Calculated properties

Al<sub>4</sub>As<sub>3</sub>Sb [R3m] | PET-MAD-S 1.6 (machine-learned potential) (remark: without LO-TO splitting) | highest zone-center phonon frequency: 375 cm-1
BaCaTaNbO<sub>6</sub> [F-43m] | HSE06 hybrid DFT (remark: doubtful: it includes the strain energy of another functional's geometry) | formation energy: -2.84 eV/atom